| Formula | Case | Theory | Lowest Hirshfeld spin population on one amido ligand | Highest Hirshfeld spin population on one amido ligand |
|---|---|---|---|---|
| gaseous TiCp(NH2)3⁻ | doublet, anion of: triamido(cyclopentadienyl)titanium | ωB97X-D3(BJ) | 0.00 | 0.04 |
| gaseous InH(NH2)2⁺ | doublet, cation of: diamidohydridoindium | ωB97X-D3(BJ) | 0.02 | 0.96 |